DFT results

| crystal | space group | system | theory | remark | result | measured |
|---|---|---|---|---|---|---|
| PtY2Zn | #123 | +1% biaxial strain in the (001) plane | PW91 | - | density of electronic states g(E) within roughly 0.2 eV on either side of the Fermi level 0.599 states/eV per atom; mean carrier speed at the Fermi energy 4.780 10⁵ m/s | - |
| ordered Ba0.5Sr0.5NbO3 | #225 | -2.25% biaxial strain in the (001) plane, other dimensions held | PBE | - | density of electronic states g(E) within roughly 0.2 eV on either side of the Fermi level 0.233 states/eV per atom; total energy per atom referenced to zero strain 20.39 meV atom⁻¹; average in-plane stress (tensile positive) -10.99 GPa | - |
| GaPt2Sb | #31 | +1.2% biaxial strain in the (001) plane | PBEsol | - | density of electronic states g(E) within roughly 0.2 eV on either side of the Fermi level 0.263 states/eV per atom; total energy per atom referenced to zero strain 2.873 meV atom⁻¹; average in-plane stress (tensile positive) 2.174 GPa | - |
| fluorite-type CoSi2 | Fm-3m | - | PBE | - | density of electronic states g(E) within roughly 0.2 eV on either side of the Fermi level 0.353 states/eV per atom; mean carrier speed at the Fermi energy 7.350 10⁵ m/s; Hill shear modulus 64.66 GPa; Hill-averaged Young's modulus 173.1 GPa; C11 236.1 GPa; C12 150.2 GPa | Young's modulus = 160 GPa, C11 = 225 GPa (single crystal, 298 K, ultrasonic), C12 = 138 GPa (single crystal, 298 K, ultrasonic) |
| ordered Hf0.2Zr0.4Ti0.4N | #160 | - | PBE | - | density of electronic states g(E) within roughly 0.2 eV on either side of the Fermi level 0.367 states/eV per atom | - |
| ordered W0.5Mo0.5PI | #187 | - | PBEsol | - | density of electronic states g(E) within roughly 0.2 eV on either side of the Fermi level 0.561 states/eV per atom | - |
| β-CoGa | - | - | vdW-DF-cx | - | density of electronic states g(E) within roughly 0.2 eV on either side of the Fermi level 0.743 states/eV per atom; mean carrier speed at the Fermi energy 2.616 10⁵ m/s | - |
| N5Nb4 | #87 | -3% biaxial strain in the (100) plane | LDA | - | density of electronic states g(E) within roughly 0.2 eV on either side of the Fermi level 0.220 states/eV per atom | - |
| MgRuO3 | R-3 | - | LAK | doubtful: the average over energy may be far from the value at the Fermi level itself, and can even change the other way | density of electronic states g(E) within roughly 0.2 eV on either side of the Fermi level 0.682 states/eV per atom | - |
| B4CdSn | #47 | - | r²SCAN | - | density of electronic states g(E) within roughly 0.2 eV on either side of the Fermi level 0.255 states/eV per atom | - |
| Sn | #221 | - | vdW-DF-cx | doubtful | density of electronic states g(E) within roughly 0.2 eV on either side of the Fermi level 0.577 states/eV per atom | - |
| AuCu2In | #216 | at 12 GPa | PBE | - | density of electronic states g(E) within roughly 0.2 eV on either side of the Fermi level 0.249 states/eV per atom; mean carrier speed at the Fermi energy 13.19 10⁵ m/s | - |